At the SevenNet-l3i5 (machine-learned potential) level, orthorhombic Rh₃Cu₄Ni (Cmmm, orthorhombic) shows a volume per atom of 13 Å^3/atom. According to DFT-PBEsol, rhombohedral Ca₂Rh₃Ni (R3̄m, rhombohedral) has a N(E) within ~0.4 eV of EF of 0.958 states/eV per atom. At the r2SCAN+SOC level, zinc incorporated on the gallium sublattice (ZnGa) (site 2 of 3) in monoclinic In₃Ga₃S₂Te₄ (Cm, monoclinic) (1 out of 9) (remark: doubtful: it includes the strain energy of another functional's geometry) shows a substitution energy of 0.8 eV. According to DFT (r2SCAN), nickel incorporated on the chromium sublattice (NiCr) (site 2 of 2) in orthorhombic Cr₂WMoC₄ (Pmm2, orthorhombic) (1 out of 8) has a lattice parameter a of 2.739 angstrom, a b-axis length of 2.827 angstrom, a c of 9.696 angstrom, an avg. dopant–NN distance (6 neighbors) of 2.165 angstrom and a volume change per atom of 0.351 %. According to WC, the (11-20) surface of LiCaSn (P-6m2) (4.9 Å film) (remark: doubtful: it includes the strain energy of another functional's geometry) has a surface energy of 0.8 J m-2. According to hybrid DFT (HSE06), the (110) surface of tetragonal Ru₂NiAl₃ (P4/mmm, tetragonal) (6.3 Å thick film) has a calculated band gap of 0.0 eV. At the DFT (r2SCAN) level, a neutral vacant gallium site (VGa) in orthorhombic InGa₂Al₂N₅ (Imm2, orthorhombic) (vs. pure elements, 30 atoms/cell) shows a defect formation energy of 7.3 eV. At the DFT-PBEsol level, iridium incorporated on the platinum sublattice (IrPt) (site 2 of 4) in tetragonal Pt₉Sn₂Sb (P4/mmm, tetragonal) (1 out of 18) shows a N(E) within ~0.4 eV of EF of 0.461 states/eV per atom. At the r2SCAN+SOC level, the (001) surface of orthorhombic MoRh₂ (Pnma, orthorhombic) (12.3 Å thick film) shows a N(E) within ~0.2 eV of EF of 0.709 states/eV per atom. According to DFT-PBEsol, monoclinic HfPd₂Au₆ (C2/m, monoclinic) has a N(E) within ~0.2 eV of EF of 0.338 states/eV per atom. At the hybrid DFT (HSE06) level, trigonal YScCu₂Ga₂ (P3̄m1, trigonal) (remark: doubtful: it includes the strain energy of another functional's geometry) shows a formation energy from the elements of -0.6 eV per atom. At the HSE12s level, the (001) surface of orthorhombic Pd₂In (Pnma, orthorhombic) (8.2 Å thick film) (remark: doubtful: it includes the strain energy of another functional's geometry) shows a surface energy of 1.3 J m-2. According to DFT-PBEsol, a (100)-oriented film of SrS₃ (thickness of about 13 Å, with substitution of the outermost S by Te) has an ionization potential (IP) of 5.2 eV. At the DFT (r2SCAN) level, trigonal Mo₂CrRuN₄ (P3m1, trigonal) shows a N(E) within ~0.4 eV of EF of 0.628 states/eV per atom. At the DFT-PBEsol level, tetragonal Ti₄IrCu (P4/mmm, tetragonal) (remark: without LO-TO splitting) shows an ω_max(Γ) of 336 cm⁻¹. At the DFT-PBEsol level, the (001) surface of tetragonal Zr₂N (I4₁/amd, tetragonal) (11.9 Å thick film) shows a N(E) within ~0.2 eV of EF of 0.538 states/eV per atom. According to DFT (LDA), monoclinic SrSn₂Te₃ (C2/m, monoclinic) has a volume per atom of 32 Å^3/atom. At the r2SCAN+rVV10 level, Cl substituting for Se (next to 1 Nb and 2 Ti) in a sheet of Nb2TiSe6 (1 in 18) (remark: doubtful) shows a substitution energy of -1.5 eV. According to MACE-MPA-0 (machine-learned potential), SrCuGaSi2 (I-4m2) has a formation energy from the elements of -0.3 eV per atom. At the DFT (r2SCAN) level, an isolated sheet of Mo₂SSe₃ (remark: doubtful) shows an electron affinity χ of 4.3 eV. According to r2SCAN+D3(BJ), Ca2LaN2 (C2/m) has a lattice parameter a of 6.342 angstrom, a b-axis length of 3.660 angstrom, a c of 9.647 angstrom, a mass density of 3.756 g cm⁻³, an average nearest-neighbour interatomic distance of 2.482 angstrom and a mean Ca–neighbor distance (3 nearest neighbors) of 2.448 angstrom. According to DFT-PBEsol, tellurium incorporated on the indium sublattice (TeIn) in orthorhombic InS (Pnnm, orthorhombic) (1 out of 16) has a calculated width of the largest electronic gap close to EF of 0.550 eV and a calculated energy separation between the highest filled and lowest empty states of 0.000 eV. Experiment gives undoped InS (β, orthorhombic, Pnnm) a band gap of 2.07 eV (indirect). According to r2SCAN+rVV10, the (100) surface of monoclinic Ni₅Ge (C2/m, monoclinic) (14.7 Å thick film) has a N(E) within ~0.2 eV of EF of 0.916 states/eV per atom, a spin polarization near the Fermi level of -51.25 % and a maximum spin magnetic moment on a single atom of 0.618 μ_B. According to hybrid DFT (HSE06), the (110) surface of Sc5Ag4Zn (P4/mmm) (4.8 Å film) has a calculated band gap of 0.0 eV. According to hybrid DFT (HSE06), the (110) surface of InCu3O2 (Cmce) (9.2 Å film) has an electron affinity χ of 3.8 eV. At the MS-PBEl level, neutral carbon in an interstitial position (Cᵢ) in cubic MgRh₂Al (Fm3̄m, cubic) (32-atom supercell) shows a N(E) within ~0.4 eV of EF of 0.269 states/eV per atom. According to DFT (r2SCAN), a neutral nickel-on-iron antisite defect (NiFe) in orthorhombic FePt₃Ni₂ (Cmmm, orthorhombic) (vs. pure elements, 36 atoms/cell) has a defect formation energy of 0.4 eV. According to optB88-vdW, tungsten incorporated on the titanium sublattice (WTi) (site 3 of 4) in monoclinic Ti₅Nb₃CN₇ (Cm, monoclinic) (1 out of 10) (remark: doubtful: it includes the strain energy of another functional's geometry) has a substitution energy of 3.3 eV. According to PBEsol+DMFT, a neutral vanadium-on-silicon antisite defect in cubic V₆AuSi (Pm3̄, cubic) (32-atom supercell) has a largest paramagnetic-state d-shell local moment at long times of 0.388 μ_B and an instantaneous d-shell moment (maximum over sites) of 1.926 μ_B. According to DFT (r2SCAN), orthorhombic CaLa₅Au₆ (Immm, orthorhombic) has a formation energy from the elements of -0.8 eV per atom. According to hybrid DFT (HSE06), the (111) surface of cubic Mn₃Ir (Pm3̄m, cubic) (6.2 Å thick film) (remark: doubtful: it includes the strain energy of another functional's geometry) has a surface energy of 1.5 J m-2. According to hybrid DFT (HSE06), Mg4SnSb (P4/mmm) has a calculated band gap of 0.0 eV.